DFT results

Mg6NbV2Pb3 (space group C2/m), on the lattice of Mg6Ti2NbPb3
functional: DFT-PBEsol
theoretical band gap E_g: 0.0 eV